First-principles data

| crystal | space group | case | theory | remark | formation energy [eV] |
|---|---|---|---|---|---|
| ordered ZnIn1.5Al0.5O4 | R-3m, #166 | neutral aluminum-on-zinc antisite defect, 28-atom cell, from the pure elements | GGA-PBEsol | - | -1.80 |
| Ti3Mo2Al intermetallic | P4/mmm, #123 | neutral aluminum-on-molybdenum antisite defect, 24-atom cell, from the pure elements | vdW-DF3-opt1 | doubtful: it includes the strain energy of another functional's geometry | -0.89 |
| Ca4ZnSn2 | R-3m | neutral Ca vacancy (5-fold site), 28-atom cell, from the pure elements | AM05 | doubtful: it includes the strain energy of another functional's geometry | 1.92 |
| Hg3ZnSe2Te2 | Pm | neutral Zn vacancy, 32-atom cell, from the pure elements | r2SCAN+SOC | doubtful: it includes the strain energy of another functional's geometry | 1.83 |
| Al2CN2Ti5 | R-3m, #166 | neutral nitrogen-on-carbon antisite defect, 40-atom cell, from the pure elements | HSE06 | doubtful: it includes the strain energy of another functional's geometry | -1.84 |
| PbSn4S5 | I4 | neutral Sn-on-S antisite (next to 1 Pb and 5 Sn), 30-atom cell, from the pure elements | PET-MAD-S 1.6 (machine-learned potential) | - | 1.89 |
| RuRhPt6 intermetallic | P4/mmm, #123 | neutral carbon interstitial, 32-atom cell, from the pure elements | PET-OMat-S (machine-learned potential) | - | 1.23 |
| AcHLiSb | P3m1, #156 | neutral oxygen interstitial, 32-atom cell, from the pure elements | HSE06 | doubtful: it includes the strain energy of another functional's geometry | -3.18 |
| AgCuIn4 intermetallic | Fmmm, #69 | neutral indium vacancy defect (site 2 of 2), 24-atom cell, from the pure elements | r²SCAN | - | 0.78 |
| TaVRuAl | F-43m | neutral V-on-Ru antisite, 32-atom cell, from the pure elements | GGA-PBEsol | doubtful | 0.74 |
| samarium nickel germanide (SmNi3Ge3) | I4/mmm, #139 | neutral germanium vacancy defect (4-fold site), 28-atom cell, from the pure elements | GGA-PBEsol | - | 2.23 |
| TiPt6In intermetallic | P4/mmm, #123 | neutral titanium vacancy defect, 32-atom cell, from the pure elements | vdW-DF2 | doubtful: it includes the strain energy of another functional's geometry | 2.73 |
| Pt3CuAl2 intermetallic | P4/mmm, #123 | neutral copper vacancy defect, 24-atom cell, from the pure elements | MS-PBEl | doubtful: it includes the strain energy of another functional's geometry | 1.01 |
| As2Ga4NP | P-4m2, #115 | neutral native nitrogen interstitial, 32-atom cell, from the pure elements | r²SCAN | - | 0.30 |
| AuAg2 intermetallic | I4_1/amd, #141 | neutral silver-on-gold antisite defect, 24-atom cell, Ag-rich | r²SCAN | - | -0.04 |
| lanthanum nickel gallium silicide (La2Ni4GaSi3) | P-4m2, #115 | neutral gallium-on-nickel antisite defect (site 2 of 3), 30-atom cell, from the pure elements | r²SCAN | - | 0.19 |